Computed values

In vacancy near the HfO<sub>2</sub>/InAs(001) interface with In termination, InAs side of interface 2 between the lower cation-terminated InAs(001) surface and HfO<sub>2</sub>, depth 0.2 Å, site bonded to 2 As and 3 O / TASK (remark: one site in one model; shallow levels aren't counted; includes a wider rearrangement of the stack; the defect moves or rebonds away from this site) / charge state with minimum formation energy at the InAs VBM 1 e / thermodynamically stable charge state at E<sub>F</sub> = E<sub>CBM</sub> in InAs -1 e